Simulation summary

Formula & Symmetry & System & Functional & Remark & Result \\
\hline
bare Pnma-NiSi(010) (shortest cell edge along b) & - & F atom (bonded to Si of the surface) of reacted SiF2 (split into FSi (on Ni and Si) and F (on Si)), adsorption density 0.89 nm⁻² & RPBE ΔSCF on r²SCAN+rVV10 geometries & not checked against measurements; the thin slab distorts; the surface is metastable, as it has a lower form; other products may be lower & F 1s CLS vs. Si-bonded F in gas-phase SiF2 (WF of the adsorbate-free surface added) -3.51 eV \\
amorphous Si2N2O & - & reaction Si-O + H2 → Si-H + H-O of one molecule with one Si-O bond, at one 1.6 Å bond picked as typical, with the attacked Si bonded to 3 O and 1 N, and the leaving O to 2 Si at an angle of 145° to the bond & rev-vdW-DF2 on r²SCAN+rVV10 geometries & the same calculation in r2SCAN+rVV10 missed its lab check on reaction energies; a learned potential made the glass; the attacked bond doesn't fully break & reaction energy ΔE referenced to the isolated molecule and the bare glass, negative if favorable 2.15 eV \\
AlSb & F-43m & vacancy on Al's site, charge -3, no free-carrier scattering, 1e20 defects/cm³ & PBEsol (partly with r²SCAN force constants) + T-matrix and Boltzmann transport & the same calculation in r2SCAN missed its lab check on dopants that give free carriers; the defect's scattering is probably a little low; the change in the bonds probably reaches beyond the atoms calculated; from a small supercell, whose images affect the defect strongly; a lower structure may have been missed; this charge state may not be the stable one & relative decrease in lattice thermal conductivity κL at 300 K 64 %; 1/κ_defective − 1/κ_pristine at 300 K 43 m K/kW \\
pristine Cu(111) & - & reaction C8H17S* → C8H16 + SH* at a full inhibitor layer of 1-octanethiol (bound by OctSH → C8H17S* + ½ H2; 6.1 per nm²), 1.48 nm² of surface per supercell & rev-vdW-DF2//r²SCAN+rVV10 & r2SCAN+rVV10 missed its lab check on layers' densities and losses & ΔE_rxn (separated products) 1.90 eV \\